According to r2SCAN+rVV10, the reaction O-[C4H12NSi]* + HfCpCl3 → O-Hf(C5H5)Cl2* + [C4H12NSi]Cl (HfCpCl3 = trichloro(cyclopentadienyl)hafnium) at a full inhibitor layer of bis(dimethylamino)dimethylsilane (bound by SiMe2(NMe2)2 + H* → SiC4H12N* + C2H7N; 2.1 per nm²), less one molecule per cell, on amorphous SiO2 with 4.1×10¹⁴ OH/cm² (1.45 nm² periodic slab model) (remark: one patch of a glass that a learned potential made; the reference layer relaxed to a lower form; the slab has a lower form) has a reacting Si–Cl bond distance at the saddle point of 2.43 Å, a reacting Hf–O bond distance at the saddle point of 2.30 Å, a reacting Si–O bond distance at the saddle point of 2.17 Å and a reacting Hf–Cl bond distance at the saddle point of 2.57 Å.